1. rock-salt CoO [Fm-3m]: HSE06 band gap by HSE06 3.48 eV
2. Li₂Ni₃F₁₂ [#3]: r2SCAN density 3.85 g/cm³, energy above competing phases 36 meV/atom, cohesive energy 3.80 eV/atom
3. EuTaO₄ [#13]: r2SCAN bulk modulus 152 GPa
4. Li₃Ni₄MnO₈ [#12]: r2SCAN volume 9 Å³/atom